First-principles data

With RPBE//r2SCAN+rVV10, we obtain for a neutral Ga atom on Si's site in clean Si(001)-2x1 (2.36 nm² cell) (remark: r2SCAN+rVV10 missed its lab check; includes a rearrangement of the surface; may include the trapping of the dopant's carrier) a segregation energy from the ninth to the fourth atomic layer (under a dimer row), negative if favourable of -0.22 eV.